Calculated properties

crystal	space group	theory	remark	result
La2TmCuS5	Cmc21	hybrid DFT (HSE06)	4f levels left out	computed least direct gap 0.42 eV
CoNb3(PO4)6	P1, no. 1	r2SCAN+U	-	computed least direct gap 1.93 eV
LaBTeO5	Pbca, no. 61	hybrid DFT (HSE06)	-	computed least direct gap 5.37 eV; computed band gap with spin-orbit coupling 5.33 eV; computed least direct gap with spin-orbit coupling 5.33 eV
GeIrTe	P21, no. 4	hybrid DFT (HSE06)	-	computed least direct gap 1.29 eV; computed band gap with spin-orbit coupling 0.81 eV; computed least direct gap with spin-orbit coupling 1.14 eV
rubidium palladium fluoride (Rb2PdF6)	P63mc, no. 186	DFT (r2SCAN)	-	computed least direct gap 2.87 eV
SrTiSiO5	C2/c	hybrid DFT (HSE06)	-	computed least direct gap 4.61 eV; computed band gap with spin-orbit coupling 4.52 eV
rubidium lithium plutonium bromide (RbLi2PuBr6)	R3, no. 146	hybrid DFT (HSE06)	-	computed least direct gap 3.45 eV
C4H4AgN3O2	Pca21	hybrid DFT (HSE06)	-	computed least direct gap 5.21 eV; computed band gap with spin-orbit coupling 5.14 eV
BaAl2Se2S2	Cccm, no. 66	hybrid DFT (HSE06)	-	computed least direct gap 4.33 eV; computed band gap with spin-orbit coupling 4.29 eV
radium strontium yttrium oxide (RaSr2Y6O12)	P-6, no. 174	hybrid DFT (HSE06)	-	computed least direct gap 4.49 eV; computed band gap with spin-orbit coupling 4.50 eV; computed least direct gap with spin-orbit coupling 4.50 eV
ordered Ba0.5Ca0.5Fe2O4	P-31m, no. 162	GW (G0W0 from r2SCAN)	-	computed least direct gap 4.20 eV; computed band gap with spin-orbit coupling 4.18 eV; quasiparticle weight at valence top 0.69; quasiparticle weight at conduction bottom 0.65
ordered Mg0.2Cd0.8S	I-4, no. 82	hybrid DFT (HSE06)	-	computed least direct gap 2.59 eV; computed band gap with spin-orbit coupling 2.58 eV
KSn4(PO4)3	R3c, no. 161	hybrid DFT (HSE06)	-	computed least direct gap 4.80 eV; computed band gap with spin-orbit coupling 4.75 eV; computed least direct gap with spin-orbit coupling 4.75 eV
cesium cerium copper selenide (Cs2CeCu2Se4)	C2/m, no. 12	hybrid DFT (HSE06)	-	computed least direct gap 1.37 eV; computed band gap with spin-orbit coupling 1.01 eV; computed least direct gap with spin-orbit coupling 1.27 eV
Ho(OH)S	P21/m, no. 11	hybrid DFT (HSE06)	4f levels left out	computed least direct gap 4.24 eV
potassium hafnium hydride (K2HfH6)	P-62m, no. 189	hybrid DFT (HSE06)	-	computed least direct gap 5.24 eV; computed band gap with spin-orbit coupling 4.81 eV; computed least direct gap with spin-orbit coupling 5.14 eV